hafnium nitride in #225, free-standing wire, 0.43 nm across and running along [111],, 10 atoms per repeat, as Hf5N5 by RPBE on rescaled r2SCAN geometries → smeared DOS at E_F (Fermi level inside the gap) 0.0041 states/(eV atom)